Simulation summary

RPBE run on C15 Laves phase BaPd2 (remark: doubtful) finished: density of states N(E) averaged over approximately EF ± 0.2 eV = 0.256 states/eV per atom
DFT (r2SCAN) run on Ta3Cu (space group Pm-3m, No. 221) finished: density of states N(E) averaged over approximately EF ± 0.2 eV = 1.072 states/eV per atom, ⟨vF⟩ = 3.708 10⁵ m/s
DFT-LDA run on NiRu (space group P4/mmm, No. 123) finished: density of states N(E) averaged over approximately EF ± 0.2 eV = 1.242 states/eV per atom, ⟨vF⟩ = 4.073 10⁵ m/s
SCAN run on Pd2Ni2GeSi3 (space group Pm, No. 6), +4.5% shear strain between [010] and [100] finished: density of states N(E) averaged over approximately EF ± 0.2 eV = 0.282 states/eV per atom